Calculations on SiO (C2) with r²SCAN yield an atomic volume of 15.0 Å³ per atom.